{"formula": "tetragonal ThCuPO", "sg": "P4/nmm, no. 129", "case": "(100) surface plane, 5.8 Å thick", "xc": "DFT-HSE06", "remark": "doubtful: it includes the strain energy of another functional's geometry", "surface formation energy [J m-2]": 1.64}
{"formula": "W3Pt", "sg": "Pm-3n", "xc": "optB86b-vdW", "electronic DOS in a window of about ±0.4 eV centered on the Fermi energy [states/eV per atom]": 0.884}
{"formula": "trigonal ordered Sr0.25Ca0.75Zn2", "sg": "P3m1, no. 156", "case": "neutral strontium-on-calcium antisite defect (Sr_{Ca}) (next to 3 Ca, 1 Sr and 12 Zn), 36-site supercell, all Δμ = 0 relative to the elemental phases", "xc": "PET-OMAD-S (machine-learned potential)", "formation enthalpy [eV]": 0.35}
{"formula": "tetragonal Y2IrIn", "sg": "P4/mmm, no. 123", "case": "mercury-on-indium substitution (Hg_{In}), 1 in every 8 substituted", "xc": "DFT-r2SCAN", "lattice parameter a [Å]": 3.444, "length of lattice vector c [Å]": 7.847, "average distance from the dopant site to its 14 nearest neighbors [Å]": 3.432, "relative change in volume per atom [%]": -0.452}
{"formula": "orthorhombic La2PdAs", "sg": "Cmcm, no. 63", "case": "(001) surface plane, 8.7 Å thick", "xc": "DFT-r2SCAN", "WF [eV]": 2.89}
{"formula": "MgBe2Te3", "sg": "Cc", "case": "B substituting for Be (site 1 of 2), 1 in 12", "xc": "DD-RSH-CAM", "calculated maximum bandgap in the neighbourhood of the Fermi energy [eV]": 2.055, "calculated energy gap between occupied and unoccupied states [eV]": 0.000}
{"formula": "CsAcS2", "sg": "R3m", "xc": "mBEEF", "remark": "doubtful", "hole eff. mass (directional harmonic avg.) [m_0]": 1.302}
{"formula": "tetragonal Fe3Co", "sg": "I4/mmm, no. 139", "xc": "r²SCAN+rVV10", "electronic DOS in a window of about ±0.4 eV centered on the Fermi energy [states/eV per atom]": 0.442, "spin polarization near the Fermi level [%]": -41.03, "highest spin moment of any atom [μ_B]": 2.871}
{"formula": "monoclinic MnRh2TeO8", "sg": "P2/m, no. 10", "case": "neutral vacant oxygen site (Va_{O}) (next to 1 Mn, 1 Rh and 1 Te), simulation box of 24 atoms", "xc": "DFT-r2SCAN", "electronic DOS in a window of about ±0.4 eV centered on the Fermi energy [states/eV per atom]": 0.299, "spin polarization near the Fermi level [%]": 37.10, "net μ_spin per cell [μ_B]": 6.184, "highest spin moment of any atom [μ_B]": 3.289}
{"formula": "SrAlSiH", "sg": "P3m1", "case": "(11-20) surface, 8.4 Å film", "xc": "DFT-HSE06", "calculated lowest direct bandgap [eV]": 1.345}
{"formula": "AuAgIn4", "sg": "P4/mmm", "xc": "DFT-HSE06", "electronic DOS in a window of about ±0.4 eV centered on the Fermi energy [states/eV per atom]": 0.294}
{"formula": "orthorhombic In7P3As3Sb", "sg": "Imm2, no. 44", "case": "neutral vacant indium site (Va_{In}) (site 5 of 7), 28-site supercell, all Δμ = 0 relative to the elemental phases", "xc": "DFT (LDA)", "remark": "doubtful: it includes the strain energy of another functional's geometry", "formation enthalpy [eV]": 4.07}
{"formula": "Ca5Pd2Ge", "sg": "Fmmm", "case": "Ni substituting for Pd, 1 in 8", "xc": "PET-OMat-S (machine-learned potential)", "substitution energy E_sub [eV]": 1.30}
{"formula": "RhCr3S6", "sg": "R-3", "case": "Sn substituting for Cr (site 2 of 2), 1 in 9", "xc": "PBEsol+DMFT", "largest local d moment surviving at long times in the paramagnet [μ_B]": 3.086, "maximum equal-time d-shell moment [μ_B]": 3.332}
{"formula": "Mg3Ge2", "sg": "P43212", "case": "In substituting for Ge, 1 in 16", "xc": "DFT (LDA)", "electronic DOS in a window of about ±0.4 eV centered on the Fermi energy [states/eV per atom]": 0.310}
{"formula": "orthorhombic V2MoGe6", "sg": "C222, no. 21", "xc": "BLYP", "electronic DOS in a window of about ±0.2 eV centered on the Fermi energy [states/eV per atom]": 0.524}